Calculated properties

Formula; Space group; System; Functional; Remark; Result
gallium nitride (GaN); -; vacancy–O complex (VN–ON), in the lowest-energy configuration along its migration path; DFT (r2SCAN); "the pair may not be bound; a rival form or path lies close; not checked against measurements"; "relaxation volume of the defect with charge +2, electron chemical potential at the VBM 0.2 Å3; relaxation volume at charge +2, Fermi level at the bottom of the conduction band 11.7 Å3"
3C-silicon carbide; No. 216; Mg incorporated on the Si sublattice (MgSi), most stable geometry for each charge state; DFT (r2SCAN); not checked against measurements; "relaxation volume of the defect with charge -1, electron chemical potential at the VBM 7.6 Å3; relaxation volume at charge -1, Fermi level at the bottom of the conduction band 8.1 Å3; rate of change of the formation energy with equibiaxial tensile strain in (001), charge -1, Fermi level at the top of the valence band -146 meV/%; strain sensitivity of the defect formation energy under [110] uniaxial tensile stress, signed minimum over orientations (q = -1, Fermi level at VBM) -98 meV/%; maximum strain derivative of the defect formation energy over orientations, uniaxial tension along [110], charge state -1, Fermi level at the VBM -57 meV/%"
monoclinic hafnia; No. 14; N–F complex (NO–FO), most stable geometry for each charge state; hybrid DFT (HSE06); not checked against measurements; "relaxation volume of the defect with charge -1, electron chemical potential at the VBM 4.1 Å3; relaxation volume at charge -1, Fermi level at the bottom of the conduction band 4.0 Å3"
IGZO (InGaZnO4); No. 10; Zn–W complex (ZnGa–WIn), ordered-cation model, ground-state structure for each q; DD-r2SCAN; not checked against measurements; relaxation volume in charge state 0 0.6 Å3